DFT results

Task: estimate the PBE0-D3(BJ) result for the gas-phase reaction ZrCp2Me2 → ZrCpMe2 + Cp.
Answer: shortest Zr-C distance to the leaving ligand in the reactant 2.502 Å, maximum Zr-C distance to the leaving ligand in the reactant 2.544 Å, total Wiberg-Mayer bond order to the leaving ligand 1.20, net Bader charge on the leaving group in the reactant -0.50 e and vertical bond dissociation energy, electronic energy only 488 kJ/mol